r²SCAN run on zinc-blende boron nitride, Cl_N defect, +1 charge state with 1 unpaired e⁻ finished: d_Cl–B (3 nearest B) = 1.83 angstrom, Cl–B stretching force constant for the 3 nearest B neighbors = 7.3 eV/Å², interatomic distance r(Cl–B) to the 4th closest B atom = 2.14 angstrom, bond-stretching force constant k between Cl and its 4th closest B atom = 3.6 eV/Å²